crystal	system	functional	remark	result
amorphous InGaZnO4 of low density (5.53 g/cm³)	O atom (bonded to 2 Ga and 1 Zn; 3.79 Å from the defect) at interstitial H (charge +1; as a hydroxyl; nearest metals Zn at 2.4 Å, Ga at 2.6 Å, Ga at 2.6 Å, In at 3.1 Å and Zn at 3.2 Å)	HSE06 on r²SCAN geometries	such values missed their lab check; a learned potential made the glass	C_Q (e²qQ/h) of ¹⁷O -4.50 MHz
SiO₂ (amorphous, dried, strained and exposed Si, free OH: 1.4/nm²)	Cl atom (bonded to Si of the surface) of reacted BCl3 (split into BCl2 (on O) and Cl (on Si)), at a coverage of 0.69/nm²	r²SCAN+rVV10	one small patch, and a learned potential made the glass; the surface is metastable, as it has a lower form; other products may be lower	r(Cl_ads–Si_surf) 2.03 angstrom; Δz above the uppermost heavy atom of the adsorbate-free surface 0.3 angstrom
m-HfO₂(1̄11) fluorinated to 18.3 F per nm²	reaction Hf* + F* + Ga(NMe2)3(g) → Hf(NMe2)* + GaF(NMe2)2(g) at a top Hf atom (originally bonded to already come out onto the surface, 6.3 Å from its site, and has 6 F), with surface reconstruction, 1.31 nm² surface cell	RPBE//r²SCAN+rVV10	not checked against measurements; the surface has many rebuilt forms, and lower ones may exist; the surface is metastable, as it has a lower form	reaction energy of ligand uptake 0.32 eV